Simulation summary

[LAK on r2SCAN geometries] amorphous gallium-zinc oxide (2:1 Ga:Zn), O atom (bonded to 1 Ga and 2 Zn; 2.62 Å from the defect) at interstitial H (charge +1; as a hydroxyl; nearest metals Ga at 2.4 Å, Ga at 2.6 Å, Zn at 2.6 Å, Ga at 2.6 Å and Zn at 3.2 Å) (remark: such values missed their lab check; a learned potential made the glass; the sign means little, as η is near 1): C_Q(¹⁷O) = -2.98 MHz
[LAK on r2SCAN geometries] In-Ga-Zn oxide (amorphous, 1:3:6 metal atomic ratio), O atom (bonded to 1 Ga and 2 Zn; 2.74 Å from the defect) at interstitial H (charge +1; as a hydroxyl; nearest metals Zn at 2.3 Å, Ga at 2.5 Å, Ga at 2.6 Å, Zn at 2.7 Å and Ga at 3.1 Å) (remark: such values missed their lab check; a learned potential made the glass): C_Q(¹⁷O) = 4.78 MHz
[HSE06 on r2SCAN geometries] In-Ga-Zn oxide (amorphous, 1:1:2 metal atomic ratio), O atom (bonded to 2 Ga and 1 Zn; 3.45 Å from the defect) at interstitial H (charge -1; as a hydroxyl; nearest metals Ga at 2.3 Å, Zn at 2.4 Å, In at 3.0 Å, Ga at 3.1 Å and In at 3.1 Å) (remark: such values missed their lab check; a learned potential made the glass; it may ionize in a larger cell; metals trap two of the electrons, and in HSE06 such forms are almost never as stable as charge +1): C_Q(¹⁷O) = 5.67 MHz
[HSE06 on r2SCAN geometries] amorphous indium-gallium oxide (2:1 In:Ga), O atom (bonded to 2 In and 1 Ga; 2.69 Å from the defect) at interstitial H (charge -1; as H on metal; nearest metals Ga at 1.6 Å, In at 2.1 Å, Ga at 3.0 Å, Ga at 3.1 Å and Ga at 3.4 Å) (remark: such values missed their lab check; a learned potential made the glass; usually not the lowest form at this charge): C_Q(¹⁷O) = 4.85 MHz
[HSE06 on r2SCAN geometries] amorphous gallium-zinc oxide (5:1 Ga:Zn), O atom (bonded to 3 Ga; 3.01 Å from the defect) at interstitial H (charge +1; as a hydroxyl; nearest metals Ga at 2.4 Å, Ga at 2.5 Å, Ga at 2.7 Å, Ga at 3.1 Å and Ga at 3.4 Å) (remark: such values missed their lab check; a learned potential made the glass; includes a lasting rearrangement of the glass): C_Q(¹⁷O) = 6.52 MHz
[r2SCAN] In-Ga-Zn oxide (amorphous, 2:1:3 metal atomic ratio), O atom (bonded to 2 In and 1 Zn; 3.16 Å from the defect) at interstitial H (charge -1; as H on metal; nearest metals Ga at 1.6 Å, Zn at 1.9 Å, Zn at 3.1 Å, In at 3.2 Å and In at 3.3 Å) (remark: such values missed their lab check; a learned potential made the glass; usually not the lowest form at this charge; includes a lasting rearrangement of the glass): C_Q(¹⁷O) = 5.08 MHz, quadrupolar asymmetry parameter ηQ = 0.71
[LAK on r2SCAN geometries] amorphous In-Ga-Zn oxide (In:Ga:Zn = 3:2:1), O atom (bonded to 2 In and 2 Ga; 3.44 Å from the defect) at an O vacancy (charge 0; the missing O was bonded to 2 In, 1 Ga and 1 Zn; nearest metals Zn at 1.5 Å, Ga at 1.7 Å, In at 2.2 Å, In at 2.7 Å and In at 3.2 Å) (remark: such values missed their lab check; a learned potential made the glass): C_Q(¹⁷O) = 3.05 MHz
[LAK on r2SCAN geometries] amorphous indium-gallium oxide (1:1 In:Ga), O atom (bonded to 1 In and 2 Ga; 3.98 Å from the defect) at interstitial H (charge +1; as a hydroxyl; nearest metals In at 2.5 Å, Ga at 2.5 Å, Ga at 2.7 Å, Ga at 3.1 Å and Ga at 3.1 Å) (remark: such values missed their lab check; a learned potential made the glass; includes a lasting rearrangement of the glass): C_Q(¹⁷O) = -5.52 MHz
[HSE06 on r2SCAN geometries] amorphous indium-gallium oxide (1:5 In:Ga), O atom (bonded to 3 Ga; 2.72 Å from the defect) at an O vacancy holding one H (charge +1; as H on metal; the missing O was bonded to 3 Ga; nearest metals Ga at 1.8 Å, Ga at 2.0 Å, Ga at 2.1 Å, Ga at 3.1 Å and Ga at 3.6 Å) (remark: such values missed their lab check; a learned potential made the glass): C_Q(¹⁷O) = 5.06 MHz
[HSE06 on r2SCAN geometries] amorphous indium-zinc oxide (2:1 In:Zn), O atom (bonded to 1 In and 2 Zn; to 2 In and 2 Zn without the defect; 2.11 Å from the defect) at an O vacancy holding two H (charge 0; as two H on metals; the missing O was bonded to 1 In and 2 Zn; nearest metals Zn at 2.0 Å, In at 2.1 Å, Zn at 2.3 Å, In at 3.4 Å and In at 3.4 Å) (remark: such values missed their lab check; a learned potential made the glass): C_Q(¹⁷O) = 4.72 MHz
[HSE06 on r2SCAN geometries] amorphous indium-gallium oxide (1:2 In:Ga), O atom (bonded to 2 In and 2 Ga; 3.03 Å from the defect) at an O vacancy (charge +2; the missing O was bonded to 2 Ga; nearest metals Ga at 1.9 Å, Ga at 2.7 Å, Ga at 2.8 Å, In at 2.8 Å and Ga at 3.1 Å) (remark: such values missed their lab check; a learned potential made the glass): C_Q(¹⁷O) = -3.65 MHz
[LAK on r2SCAN geometries] In-Ga-Zn oxide (amorphous, 2:3:1 metal atomic ratio), O atom (bonded to 3 In and 1 Ga; 2.79 Å from the defect) at an O vacancy with one H 3.4 Å away (charge -1; as H on metal; the missing O was bonded to 2 In, 1 Ga and 1 Zn; the metals nearest to the vacant site are In at 1.5 Å, In at 1.8 Å, In at 2.6 Å, In at 2.8 Å and Ga at 3.4 Å) (remark: such values missed their lab check; a learned potential made the glass; metals trap two of the electrons, and in HSE06 such forms are almost never as stable as charge +1): C_Q(¹⁷O) = -3.41 MHz
[HSE06 on r2SCAN geometries] amorphous gallium-zinc oxide (1:1 Ga:Zn), O atom (bonded to 2 Ga and 1 Zn; 2.96 Å from the defect) at an O vacancy with one H 2.4 Å away (charge -1; as H on metal; the missing O was bonded to 1 Ga and 2 Zn; the metals nearest to the vacant site are Ga at 1.4 Å, Zn at 1.6 Å, Zn at 1.7 Å, Ga at 3.3 Å and Ga at 3.4 Å) (remark: such values missed their lab check; a learned potential made the glass; metals trap two of the electrons): C_Q(¹⁷O) = 5.67 MHz
[HSE06 on r2SCAN geometries] amorphous indium-gallium oxide (3:1 In:Ga), O atom (bonded to 1 In and 2 Ga; to 2 In and 1 Ga without the defect; 2.46 Å from the defect) at an O vacancy with one H 3.7 Å away (charge -1; as H on metal; the missing O was bonded to 2 In and 1 Ga; the metals nearest to the vacant site are In at 2.0 Å, In at 2.0 Å, In at 3.4 Å, In at 3.4 Å and In at 3.5 Å) (remark: such values missed their lab check; a learned potential made the glass; metals trap two of the electrons, and in HSE06 such forms are almost never as stable as charge +1): C_Q(¹⁷O) = 5.81 MHz
[HSE06 on r2SCAN geometries] amorphous gallium-zinc oxide (1:2 Ga:Zn), O atom (bonded to 1 Ga and 2 Zn; 3.96 Å from the defect) at interstitial H (charge -1; as H on metal; nearest metals Zn at 1.7 Å, Zn at 1.7 Å, Zn at 2.6 Å, Ga at 2.7 Å and Zn at 2.7 Å) (remark: such values missed their lab check; a learned potential made the glass; usually not the lowest form at this charge): C_Q(¹⁷O) = 3.70 MHz
[HSE06 on r2SCAN geometries] amorphous indium-zinc oxide (1:1 In:Zn), O atom (bonded to 2 In and 2 Zn; 3.94 Å from the defect) at an O vacancy (charge 0; the missing O was bonded to 3 In and 1 Zn; nearest metals Zn at 1.6 Å, In at 2.0 Å, In at 2.0 Å, In at 2.9 Å and In at 3.1 Å) (remark: such values missed their lab check; a learned potential made the glass): C_Q(¹⁷O) = 3.02 MHz
[HSE06 on r2SCAN geometries] In-Ga-Zn oxide (amorphous, 1:4:1 metal atomic ratio), O atom (bonded to 1 In, 2 Ga and 1 Zn; 2.57 Å from the defect) at an O vacancy (charge 0; the missing O was bonded to 1 In, 2 Ga and 1 Zn; nearest metals Ga at 1.5 Å, Zn at 1.7 Å, Ga at 2.3 Å, In at 2.3 Å and Ga at 3.5 Å) (remark: such values missed their lab check; a learned potential made the glass): C_Q(¹⁷O) = -3.15 MHz
[LAK on r2SCAN geometries] In-Ga-Zn oxide (amorphous, 4:1:1 metal atomic ratio), O atom (bonded to 3 In; 2.63 Å from the defect) at an O vacancy holding one H (charge -1; as H on metal; the missing O was bonded to 1 In and 2 Ga; nearest metals Ga at 1.6 Å, In at 1.7 Å, Ga at 2.1 Å, In at 3.5 Å and In at 3.6 Å) (remark: such values missed their lab check; a learned potential made the glass; it may ionize in a larger cell; metals trap two of the electrons, and in HSE06 such forms are almost never as stable as charge +1): C_Q(¹⁷O) = 4.50 MHz
[LAK on r2SCAN geometries] In-Ga-Zn oxide (amorphous, 1:3:2 metal atomic ratio), O atom (bonded to 1 Ga and 3 Zn at 1.81 to 2.17 Å), defect-free quenched configuration #8 (remark: such values missed their lab check; a learned potential made the glass): C_Q(¹⁷O) = 3.50 MHz
[LAK on r2SCAN geometries] amorphous Ga2O3, O atom (bonded to 3 Ga at 1.88 to 1.94 Å) (the higher in coupling of 2 such), defect-free, quenched sample 7 (remark: such values missed their lab check; a learned potential made the glass): C_Q(¹⁷O) = 6.48 MHz
[HSE06 on r2SCAN geometries] In-Ga-Zn oxide (amorphous, 5:1:6 metal atomic ratio), O atom (bonded to 2 In and 1 Ga; 3.74 Å from the defect) at an O vacancy holding one H (charge -1; as H on metal; the missing O was bonded to 4 In; nearest metals In at 1.5 Å, In at 2.1 Å, In at 2.2 Å, In at 2.5 Å and Zn at 3.7 Å) (remark: such values missed their lab check; a learned potential made the glass; it may ionize in a larger cell; metals trap two of the electrons, and in HSE06 such forms are almost never as stable as charge +1): C_Q(¹⁷O) = 4.39 MHz
[r2SCAN] amorphous indium-zinc oxide (5:1 In:Zn), O atom (bonded to 2 In and 2 Zn; to 3 In and 1 Zn without the defect; 3.65 Å from the defect) at interstitial H (charge -1; as a hydroxyl; nearest metals In at 2.6 Å, In at 2.7 Å, In at 2.7 Å, In at 3.0 Å and In at 3.1 Å) (remark: such values missed their lab check; a learned potential made the glass; it may ionize in a larger cell; metals trap two of the electrons, and in HSE06 such forms are almost never as stable as charge +1; includes a lasting rearrangement of the glass): C_Q(¹⁷O) = 1.98 MHz, quadrupolar asymmetry parameter ηQ = 0.46
[r2SCAN with semicore states] amorphous In-Ga-Zn oxide (In:Ga:Zn = 3:1:1), O atom (bonded to 2 In and 2 Zn at 2.02 to 2.10 Å), defect-free, quenched sample 5 (remark: such values missed their lab check; a learned potential made the glass): C_Q(¹⁷O) = 2.19 MHz
[LAK on r2SCAN geometries] amorphous Ga-Zn oxide (Ga:Zn = 1:5), O atom (bonded to 1 Ga and 3 Zn; 3.21 Å from the defect) at an O vacancy (charge +2; the missing O was bonded to 4 Zn; nearest metals Zn at 2.0 Å, Zn at 2.2 Å, Zn at 2.6 Å, Zn at 2.9 Å and Zn at 3.3 Å) (remark: such values missed their lab check; a learned potential made the glass): C_Q(¹⁷O) = -3.74 MHz